{"formula": "Gd2Mo3O12", "sg": "Pba2", "xc": "r2SCAN", "hole effective mass along [010] [m_e]": 38}
{"formula": "PbMn(PO4)2", "sg": "C2/m", "xc": "r2SCAN+U", "hole effective mass along [010] [m_e]": 1.6, "hole eff. mass (13° from [10−1]) [m_e]": 2.5, "hole eff. mass (9° from [101]) [m_e]": 22}
{"formula": "Cs2Sr2BiAs", "sg": "P4mm, no. 99", "xc": "r2SCAN+rVV10", "hole effective mass in the ab plane [m_e]": 1.2, "m*_h,∥c [m_e]": 2.3}
{"formula": "Cu2ZrTeS2", "sg": "C2/m, no. 12", "xc": "r2SCAN", "hole effective mass along [010] [m_e]": 0.11, "m_h at 5° to [001] [m_e]": 0.57, "hole eff. mass (5° from bc-plane normal) [m_e]": 3.8}